First-principles data

Q: What does GW (G0W0@r2SCAN) give for C30H18 in P2_1/c, #14?
A: The computed band gap Eg is 4.12 eV.